Within r2SCAN+rVV10, trigonal K<sub>3</sub>Ba<sub>5</sub>Pt<sub>4</sub>Zn<sub>3</sub>C<sub>12</sub>P in P3m1 is found to have a ρ of 5.43 g/cm^3, an energy relative to competing phases of 24 meV per atom, a cohesion energy of 5.39 eV/atom and a Fermi-level density of states of 0.31 per eV per atom. monoclinic SnTaO<sub>4</sub> in C2/c was studied in r²SCAN, where its ρ equals 7.87 g/cm^3 and its cohesion energy equals 6.29 eV/atom. cubic Mg<sub>2</sub>Ge<sub>3</sub>O<sub>8</sub> in P4<sub>3</sub>32 was studied in r²SCAN, where its ρ equals 4.67 g/cm^3, its energy relative to competing phases equals 47 meV per atom and its cohesion energy equals 5.09 eV/atom. Within r²SCAN, cubic TlF in Pm-3m is found to have a ρ of 9.79 g/cm^3 and a cohesion energy of 3.25 eV/atom. Experimentally, TlF (Pbcm) has a cohesive energy of 582 kJ/mol, or 3.02 eV per atom (heats of formation). Experimentally, TlF (α) has a density of 8.36 g/cm³. Be2GaPN4 in I-42m was studied in r²SCAN, where its ρ equals 4.24 g/cm^3, its energy relative to competing phases equals 10 meV per atom and its cohesion energy equals 5.17 eV/atom. Within r²SCAN, trigonal Ni<sub>9</sub>RuCu<sub>2</sub> in P-3m1 is found to have a ρ of 9.53 g/cm^3, an energy relative to competing phases of 58 meV per atom, a cohesion energy of 4.60 eV/atom and a Fermi-level density of states of 0.78 per eV per atom. Within PBEsol, tetragonal Cu<sub>2</sub>Se in P4<sub>3</sub>2<sub>1</sub>2 is found to have a ρ of 7.23 g/cm^3 and an energy relative to competing phases of 71 meV per atom. Experiment gives Cu2Se (phase not stated) a density of 6.75 g/cm³ (303 K). rhombohedral Te in R-3m was studied in r2SCAN+D4, where its ρ equals 6.64 g/cm^3 and its Fermi-level density of states equals 0.541 per eV per atom. Experiment gives Te (rhombic (as listed), metallic) a density of 6.25 g/cm³. Within r²SCAN, tetragonal NaLi<sub>2</sub>Sc<sub>4</sub>Mo<sub>5</sub>Co<sub>2</sub> in P4/mmm is found to have a ρ of 5.13 g/cm^3, a cohesion energy of 4.18 eV/atom and a Fermi-level density of states of 0.543 per eV per atom. Within r²SCAN, hexagonal Dy<sub>3</sub>YN<sub>4</sub> in P6<sub>3</sub>/mmc is found to have a ρ of 7.69 g/cm^3 and an energy relative to competing phases of 105 meV per atom. hexagonal Co<sub>5</sub>Ge in P-62m was studied in r²SCAN, where its ρ equals 9.13 g/cm^3, its energy relative to competing phases equals 65 meV per atom, its cohesion energy equals 4.55 eV/atom and its Fermi-level density of states equals 0.86 per eV per atom. triclinic La<sub>12</sub>AgIr<sub>5</sub>O<sub>36</sub> in P-1 was studied in r²SCAN, where its ρ equals 6.96 g/cm^3, its energy relative to competing phases equals 38 meV per atom, its cohesion energy equals 5.86 eV/atom and its Fermi-level density of states equals 0.18 per eV per atom. Within r²SCAN, tetragonal LuHf<sub>2</sub>Pt<sub>3</sub>Sn<sub>2</sub>Bi in I-4m2 is found to have a ρ of 12.98 g/cm^3, an energy relative to competing phases of 13 meV per atom and a cohesion energy of 5.84 eV/atom. Within r²SCAN, tetragonal Sc<sub>6</sub>GaN<sub>6</sub> in I4/mmm is found to have a ρ of 4.57 g/cm^3, an energy relative to competing phases of 109 meV per atom and a cohesion energy of 6.18 eV/atom. ZrAl3-type Pd3Tl in I4/mmm was studied in r²SCAN, where its ρ equals 13.15 g/cm^3, its energy relative to competing phases equals -30 meV per atom, its cohesion energy equals 3.84 eV/atom and its Fermi-level density of states equals 0.20 per eV per atom. Cs2Li3WAs3Se in P21/c was studied in r²SCAN, where its ρ equals 4.66 g/cm^3 and its cohesion energy equals 3.32 eV/atom. hexagonal YCuO<sub>3</sub> in P6<sub>3</sub>cm was studied in r2SCAN+U, where its ρ equals 5.44 g/cm^3 and its Fermi-level density of states equals 0.091 per eV per atom. Within r²SCAN, hexagonal KV<sub>3</sub>S<sub>6</sub> in P-62m is found to have a ρ of 2.91 g/cm^3, an energy relative to competing phases of -5 meV per atom and a cohesion energy of 4.48 eV/atom. In6Zr9N13 in R3m was studied in r²SCAN, where its ρ equals 6.55 g/cm^3, its energy relative to competing phases equals 44 meV per atom, its cohesion energy equals 5.88 eV/atom and its Fermi-level density of states equals 0.13 per eV per atom. Within r²SCAN, cubic YZr<sub>3</sub>ON<sub>3</sub> in Pm-3m is found to have a ρ of 6.94 g/cm^3, an energy relative to competing phases of 237 meV per atom, a cohesion energy of 6.85 eV/atom and a Fermi-level density of states of 0.35 per eV per atom. Pd4Au2Hg2Sb in Cmmm was studied in r²SCAN, where its ρ equals 13.55 g/cm^3, its energy relative to competing phases equals 46 meV per atom, its cohesion energy equals 3.19 eV/atom and its Fermi-level density of states equals 0.25 per eV per atom. orthorhombic TiAl<sub>12</sub> in Cmmm was studied in r²SCAN, where its ρ equals 3.00 g/cm^3, its energy relative to competing phases equals 16 meV per atom, its cohesion energy equals 3.80 eV/atom and its Fermi-level density of states equals 0.41 per eV per atom. hexagonal NaCuTe in P6<sub>3</sub>/mmc was studied in r2SCAN+rVV10, where its ρ equals 5.09 g/cm^3, its energy relative to competing phases equals 23 meV per atom and its cohesion energy equals 3.16 eV/atom. Within r²SCAN, orthorhombic Cr<sub>2</sub>Mn<sub>2</sub>SiB<sub>4</sub> in Immm is found to have a ρ of 6.11 g/cm^3, an energy relative to competing phases of 22 meV per atom, a cohesion energy of 5.15 eV/atom and a Fermi-level density of states of 0.25 per eV per atom. trigonal MgAl<sub>2</sub>Ge<sub>2</sub>N<sub>4</sub> in P-3m1 was studied in r²SCAN, where its ρ equals 4.12 g/cm^3, its energy relative to competing phases equals 304 meV per atom and its cohesion energy equals 4.73 eV/atom. Fe4Ni5Pt3 in Pmmm was studied in r²SCAN, where its ρ equals 12.30 g/cm^3, its energy relative to competing phases equals 11 meV per atom, its cohesion energy equals 5.15 eV/atom and its Fermi-level density of states equals 0.77 per eV per atom. trigonal Hg<sub>13</sub>Te<sub>2</sub> in P-3m1 was studied in r2SCAN+rVV10, where its ρ equals 11.99 g/cm^3, its cohesion energy equals 0.97 eV/atom and its Fermi-level density of states equals 0.28 per eV per atom. Within r²SCAN, orthorhombic NaRh<sub>2</sub>O<sub>4</sub> in Pmmn is found to have a ρ of 5.47 g/cm^3, an energy relative to competing phases of 55 meV per atom, a cohesion energy of 4.48 eV/atom and a Fermi-level density of states of 0.33 per eV per atom. ScTi15O32 in Amm2 was studied in r2SCAN+U, where its ρ equals 3.81 g/cm^3 and its Fermi-level density of states equals 0.232 per eV per atom. Within r2SCAN+rVV10, monoclinic Hf<sub>16</sub>Ta<sub>4</sub>TlC<sub>16</sub>Sb<sub>8</sub> in C2/m is found to have a ρ of 10.71 g/cm^3, an energy relative to competing phases of 36 meV per atom, a cohesion energy of 7.26 eV/atom and a Fermi-level density of states of 0.23 per eV per atom. tetragonal Cs<sub>2</sub>InAlO<sub>4</sub> in I-4 was studied in r²SCAN, where its ρ equals 5.16 g/cm^3, its energy relative to competing phases equals 27 meV per atom and its cohesion energy equals 4.54 eV/atom. Within r²SCAN, rhombohedral Al<sub>3</sub>W<sub>8</sub>N<sub>16</sub> in R-3m is found to have a ρ of 11.44 g/cm^3, an energy relative to competing phases of 130 meV per atom, a cohesion energy of 6.25 eV/atom and a Fermi-level density of states of 0.16 per eV per atom.